compound & space group & theory & result \\
\hline
TiNb2CrN4 & R3m & HSE12s & N(E) within ~0.2 eV of EF 0.265 states/eV per atom; electron spin polarization in an energy window around EF -1.02 %; max. atomic spin moment ms 2.631 μ_B \\
ZrIr2Pd & P4/mmm, tetragonal & vdW-DF-cx & N(E) within ~0.2 eV of EF 0.672 states/eV per atom; mean carrier speed at the Fermi energy 4.748 10⁵ m/s; polycrystalline shear modulus in the Voigt-Reuss-Hill approximation 133.7 GPa; polycrystalline Young's modulus (Hill) 342.3 GPa; elastic constant C11 394.4 GPa; elastic constant C12 187.0 GPa \\